Simulation summary

Within PBE+D3, Cu4 Ge1 O8 Si1 [I-4m2, tetragonal] (remark: doubtful: it includes the strain energy of another functional's geometry) is found to have an energy of mixing ΔE_mix (reference states: Cu2SiO4 and Cu2GeO4, both in space group I41/amd) of 14.51 meV per atom.